HSE06 gives NaFe₂(SO₃)₂(OH)·H₂O [P1̄] a sizes of the largest moments within atomic spheres (Fe) of 3.48 μB.
r2SCAN+rVV10 gives SrIn₃Bi₂ [C2/m] a band centre from the Fermi level (filled shells, Bi 6p) of -2.50 eV.
r2SCAN+rVV10 predicts that CaSb [P6̄2m] has a width of hyperbolic range of 0.39 eV and a mean interband ε2 from 800 to 2500 nm of 9.1.
r²SCAN predicts that Ti₂Cu₃Ga₃ [Pmmm] has a colour CIELAB (L*) of 72, a colour CIELAB (a*) of 1, a colour CIELAB (b*) of 0.00 and a colour CIELAB (C*) of 1.
HSE06 gives LiCoGe [P4/nmm] a calculated band gap of 0.00 eV.
r²SCAN gives W₄FeIr₅ [P4/mmm] a mean Bader charge (W) of 0.93 e, a mean Bader charge (Fe) of 0.73 e and a mean Bader charge (Ir) of -0.89 e.
HSE06 gives Cs₂HoNp₃O₁₂ [R3̄m] (remark: 4f levels left out) a calculated band gap of 0.00 eV.
r2SCAN+rVV10 predicts that KNa₂PS₄ [I4̄2m] has an electron mass (in the ab plane) of 0.77 m_e and an electron mass (along c) of 0.59 m_e.
r2SCAN+U+rVV10 predicts that α-cobalt iodide has a hole mass (in the ab plane) of 1.1 m_e and a hole mass (along c) of 32 m_e.
r²SCAN gives LaCoGa₄ [Pmma] a unscreened plasma energy of free electrons of 2.23 eV, a least unscreened plasma energy over polarisations of 1.85 eV, a lowest plasmon of 13.99 eV, a sunlight absorbed by an opaque piece of 41 %, a daylight through a 10 nm film of 17 % and a width of hyperbolic range of 0.00 eV.
r2SCAN with spin–orbit coupling gives Cs₃SbS₄ (cesium tetrathioantimonate) [Pnma] a valence spin splitting of 0.00 meV, a valence spin splitting coefficient α of 0.00 eV Å, a conduction spin splitting of 0.00 meV and a conduction spin splitting coefficient α of 0.00 eV Å.
r²SCAN predicts that Ca₂MnTcN₄ [Pmmn] has an electron density of states mass of 1.2 m_e, an effective density of conduction states at 300 K of 3.4e+19 per cm³, a distance to the next conduction band of its spin of 0.41 eV, a hole mass of 1.9 m_e, a hole density of states mass of 3.7 m_e and an effective density of valence states at 300 K of 1.8e+20 per cm³.
HSE06 predicts that Rb₂CaCeSe₄ [P2/m] has a calculated least direct gap of 1.98 eV, a calculated band gap with spin-orbit coupling of 1.63 eV and a calculated least direct gap with spin-orbit coupling of 1.80 eV.
r²SCAN gives ErRhIn [P6̄2m] a bulk modulus of 111 GPa.
r2SCAN+rVV10 gives Cu6NbWTe8 [P-4m2] a mean Bader charge (Cu) of 0.15 e, a mean Bader charge (Nb) of 1.28 e, a mean Bader charge (W) of 0.79 e and a mean Bader charge (Te) of -0.37 e.
HSE06 gives CsTiAt3 [P63/mmc] a calculated band gap of 2.26 eV.
r²SCAN predicts that L21 ScPd₂Al has a colour CIELAB (L*) of 69, a colour CIELAB (a*) of 18, a colour CIELAB (b*) of 8 and a colour CIELAB (C*) of 20.
r2SCAN+rVV10 gives CaLaCo [C2/m] a field gradient Vzz (Ca) of -2.65 ×10²¹ V/m², a field gradient's asymmetry (Ca) of 0.03, a quadrupole coupling size (Ca) of 2.61 MHz, a highest NQR line (Ca) of 0.559 MHz, a field gradient Vzz (La) of 8.30 ×10²¹ V/m² and a field gradient's asymmetry (La) of 0.64.
r²SCAN predicts that LaMg₃Ir₂ [C2/m] has a shear modulus of 27.4 GPa, a Young's modulus of 73.6 GPa, a Poisson ratio of 0.34, a density of 7.95 g/cm³, a hydrostatic bulk modulus of 76.4 GPa and a universal anisotropy index of 0.73.
r²SCAN gives YPd4Sn [C2/m] an interband ε2 (3 eV) of 11 and an interband ε2 (5 eV) of 8.1.
r2SCAN+U predicts that Bi₄Mn₆O₁₉ [I23] has a volume of 11.2 Å³ per atom.
r²SCAN gives La₂ScPd₄Si₃ [P4̄m2] a resistivity times mean free path along worst axis of 31.8 ×10⁻¹⁶ Ω m².
r²SCAN gives Ti₂MoB₂ [P4/mbm] an absorption of a small sphere in water (400 to 700 nm) of 12 μm²/μm³ and an absorption of a small sphere in water (700 to 1350 nm) of 5.2 μm²/μm³.
HSE06 predicts that CuC₂N₃ (copper(I) dicyanamide) [Cmcm] has a calculated least direct gap of 3.62 eV and a calculated band gap with spin-orbit coupling of 3.38 eV.